Simulation summary

| formula | space group | system | functional | remark | result | observed |
|---|---|---|---|---|---|---|
| Cd2AsPO6 | - | sheet | PET-OMat-S+D3(BJ) (machine-learned potential) | - | mean in-plane Young's modulus of the sheet 49.81 N/m | - |
| Ni | Fm-3m | (311) surface, 9.5 Å film | DFT (PBE) | - | mean distance to the nearest neighbour 2.430 Å; distance between the film's outermost nuclei 8.249 Å; shortest distance between two atoms 2.403 Å | - |
| ScVMnCo | P4mm, tetragonal | - | DFT (PBEsol) | without LO-TO splitting | top optical phonon 353 cm-1 | - |
| LaScSb₂O₆ | R3m, rhombohedral | - | MS2 | doubtful: it includes the strain energy of another functional's geometry | energy of formation -2.37 eV/atom | - |
| ordered MoS₁.₂₅Se₀.₇₅ | Pm, monoclinic | Se_S⁰ center (site 1 of 5), 24-atom simulation cell, with respect to the elemental phases | vdW-DF-cx | doubtful: it includes the strain energy of another functional's geometry | defect formation energy 0.55 eV | - |
| RhCuAl₂ | P4/mmm, tetragonal | Hg_Al center, 1 out of 16 | WC | doubtful: it includes the strain energy of another functional's geometry | substitution energy 0.70 eV | - |
| SnGeSSe | Pm, monoclinic | - | HSE06@PBE | - | theoretical widest gap near the Fermi level 0.998 eV; theoretical gap between filled and empty levels 0.998 eV | - |
| Co₂PBr | P-6m2, hexagonal | - | DFT (PBEsol) | - | lowest optical phonon at the zone centre (negative if imaginary) 50.40 cm⁻¹ | - |
| InS | P6₃/mmc, hexagonal | 2D sheet, 3-layer | hybrid DFT (HSE06) | - | ionization energy 6.46 eV | - |
| Sn₂GeSiO₈ | Pmmm, orthorhombic | - | DFT (r2SCAN) | - | mean electron mass 0.24 m_e | - |
| SnGe₂Si₉ | P31m, trigonal | - | DFT (PBEsol) | - | longitudinal speed of sound in a polycrystal 6.843 km/s; transverse speed of sound in a polycrystal 4.044 km/s; elastic Debye temperature 480.3 K | - |
| TaNbMo₂Al₁₂ | Pmmm, orthorhombic | - | MACE-MPA-0 (machine-learned potential) | - | shear modulus (Hill average) 100.6 GPa; Young's modulus (Hill average) 249.2 GPa; Poisson's ratio (Hill average) 0.238 | - |
| MgZnO2 | C2/m | - | DFT (PBEsol) | - | theoretical band gap 1.94 eV | Mg0.5Zn0.5O (alloy): band gap = 4.5 eV (film) |
| B2 AuZn | Pm-3m, cubic | (110)-oriented surface, 6.7 Å thick | DFT (PBEsol) | doubtful: it includes the strain energy of another functional's geometry | surface energy 1.05 J/m2 | - |
| Zn₃STe₂ | P3m1, trigonal | - | MACE-MPA-0 (machine-learned potential) | - | bulk modulus 45 GPa | - |
| CsRbPtCl6 | F-43m | (110) surface, 11.0 Å film | DFT (PBE) | - | surface energy 0.10 J/m2 | - |